- Ba3Ta2MoO9 [P-3m1]: r²SCAN+U abs(m_spin) on Mo (SOC) 1.57 Bohr magnetons, net spin moment μS from a spin-orbit calculation 2.02 μB per formula unit
- RuTl2F6 [C2/m]: r²SCAN abs(m_spin) on Ru (SOC) 1.15 Bohr magnetons
- PuMgCsF6 [Imma]: r²SCAN abs(m_spin) on Pu (SOC) 4.26 Bohr magnetons, net spin moment μS from a spin-orbit calculation 4.86 μB per formula unit
- Li4CrPo3O12 [P2]: r²SCAN abs(m_spin) on Cr (SOC) 1.56 Bohr magnetons
- Pu2CuAgO8 [P-1]: r²SCAN+U abs(m_spin) on Ag (SOC) 0.34 Bohr magnetons, abs(m_spin) on Cu (SOC) 0.61 Bohr magnetons, abs(m_spin) on Pu (SOC) 1.83 Bohr magnetons, abs(m_spin) on O (SOC) 0.10 Bohr magnetons
- AlPt6Cr [P4/mmm]: r²SCAN abs(m_spin) on Cr (SOC) 3.15 Bohr magnetons, net spin moment μS from a spin-orbit calculation 2.91 μB per formula unit
- IrNi2 [C2/m]: r²SCAN abs(m_spin) on Ni (SOC) 0.78 Bohr magnetons, abs(m_spin) on Ir (SOC) 0.64 Bohr magnetons, net spin moment μS from a spin-orbit calculation 2.10 μB per formula unit
- AuVNb [P-1]: r²SCAN abs(m_spin) on V (SOC) 1.20 Bohr magnetons